Calculated properties

SnPt3S4Se4 [P2/m] by rVV10 → formation energy from the elements -0.38 eV/atom